Computed values

Compound; Space group; Case; Theory; Remark; Result
transfer of the CH3N(CH2)CH2CH(CH3)O ligand from adsorbed Ni(CH3N(CH2)CH2CH(CH3)O) to the Ni(111) surface, giving Ni* and CH3N(CH2)CH2CH(CH3)O*; -; -; optB88-vdW//rev-vdW-DF2; this method puts whole depositions too far uphill; reaction energy E_rxn, non-interacting separate adsorbates 0.33 eV
α-cristobalite SiO2(101) with 4.9 single silanols per nm²; -; band of the O-H stretch of OH bonded to Hf and Si (one mode per cell) at the reacting site before the step Hf-O-H* + GaMe3 → Hf-O-GaMe2* + CH4 (earlier: HfCl4 binds at O-H and loses Cl as HCl, then H2O replaces the grafted group's Cl with OH, releasing HCl (three times)), 1.6 nm² cell; rev-vdW-DF2; not checked against measurements; absolute IR intensity A per cell (E-field perpendicular to the surface) 14 km/mol
regular Al atom (as a self-trapping site) near the interface of amorphous Al2O3 on amorphous InGaZn4O7; -; z = 2.2 Å into a-Al2O3 (z = 0 at interface 2), bonding neighbors: 4 O; TASK; "one site in one model; shallow levels aren't counted"; thermodynamically stable charge state for all Fermi levels in the gap of amorphous InGaZn4O7 0.00 e
4H-SiC; P63mc; interstitial N, 4H polytype, charge -1, no free-carrier scattering, averaged over directions; r2SCAN + T-matrix and Boltzmann transport; "this method missed its lab check on dopants that give free carriers; the defect's scattering is probably a little low"; "defect concentration giving ΔκL/κL,0 = −10% at 300 K 3.7e+18 cm⁻³; defect concentration giving ΔκL/κL,0 = −50% at 300 K 6.9e+19 cm⁻³"
copper dialuminide; I4/mcm, tetragonal; pair of substitutional manganese atoms on the Cu sublattice, θ-type cell of 96 sites, r = 4.31 Å (site-to-site 4.24 Å), 2 common host neighbours, ↑↓ moments; DFT-r2SCAN; "not checked against measurements; the functionals find different magnetic states"; binding energy (positive for attraction) -0.048 eV
dissociation of adsorbed Ni(CH2CHCH2)2 into adsorbed Ni(CH2CHCH2) and CH2CHCH2 on Si-terminated NiSi2(111) with 7.8 preadsorbed Cl atoms per nm²; -; surface cell area 1.15 nm²; RPBE//rev-vdW-DF2; "it may split as it lands; the surface itself rearranges; the layer rearranges into a higher form than its reference, and a lower one may exist"; Ea from the adsorbed reactant 2.14 eV
SiOₓ (amorphous, x = 1.75, cell formula Si40O70); -; reaction Si-Si + NH3 → Si-NH2 + H-Si of one molecule with one Si-Si bond, representative site, bond length 2.31 Å, first shell of attacked Si: 3 O + 1 Si, first shell of leaving Si: 3 O + 1 Si at 104°, 112°, 113° to the bond; rev-vdW-DF2 on r2SCAN+rVV10 geometries; "barely checked against measurements; the glass is a bond-switching model; other bonds change too; probably about 0.2 eV too low, to judge by coupled cluster on molecules; includes the molecule's move from another atom, where it may react more easily"; barrier to reaction from the molecule's energetically most favourable state beside the bond 2.82 eV
SiH3CH3 adsorbed on Ru/Si-terminated CsCl-type RuSi(110) precovered with 2.1 tmm per nm²; -; 0.97 nm² cell, tmm: trimethylenemethane; optB88-vdW//rev-vdW-DF2; "the same calculation in rev-vdW-DF2 missed its lab check on clean surfaces; it may split as it lands"; "adsorption energy (negative values indicate binding) -1.37 eV; change in E_ads with respect to the pristine surface (positive = less strongly bound) 0.09 eV"